DFT results

| Formula | Symmetry | System | Theory | Remark | Result |
|---|---|---|---|---|---|
| Al2B5N7 | C2 | phosphorus substituting for nitrogen (site 1 of 4), 3.57% P doping | DFT (PBEsol) | doubtful: the cell isn't fully relaxed | calculated widest gap near the Fermi level 2.700 eV; calculated gap between filled and empty levels 2.700 eV |
| TiTaRu2 | Cmmm | V substituting for Ti (site 2 of 2), 1 in 6 | SCAN+rVV10 | doubtful: it includes the strain energy of another functional's geometry | substitution energy 1.4 eV |
| scandium tantalum niobium carbide ScTa5Nb10C8 | Cm | dopants on mutually distant sites | DFT (r2SCAN) | doubtful | interaction energy of the pair (negative for attraction) 0.061 eV |
| scandium nickel silicide ScNiSi3 | Cmmm | - | DFT (PBEsol) | - | volume 15 Å³/atom |
| KHI2 | I4/mcm | - | hybrid DFT (HSE06) | - | calculated band gap 4.7 eV |
| W4MoS7Se3 | Cm | sheet, 1 layer | r2SCAN+D3(BJ) | - | mean distance to the nearest neighbour 2.426 Å; height between the outermost atoms 3.457 Å; lattice constant a 3.211 Å; lattice constant b 27.75 Å |
| intermetallic TaVFe4 | F-43m | neutral tantalum antisite on the vanadium site, supercell size: 24 atoms, reference: pure elements | DFT (PBEsol) | doubtful | formation energy -0.4 eV |
| francium selenide Fr2Se3 | Cmc21 | - | TASK | - | hole mass (harmonic mean over directions) 4.057 m_e |
| Pd9Te17N | R3m | - | rev-vdW-DF2 | - | density of states within about 0.4 eV of the Fermi level 0.505 states/eV per atom |
| Y3CuSiS7 | P63 | - | DD-r2SCANH | - | calculated widest gap near the Fermi level 2.988 eV; calculated gap between filled and empty levels 2.988 eV |
| intermetallic WNi12Zn3 | P4/mmm | cobalt substituting for nickel (site 4 of 5), 4.17% Co doping | PBEsol+DMFT | - | largest lasting moment of a d shell in the paramagnet 0.260 μB; largest instantaneous moment of a d shell 1.456 μB |
| NaAlP2Se6 | C2 | sheet, 1 layer | r2SCAN+D3(BJ) | - | cleavage energy 0.3 J/m2 |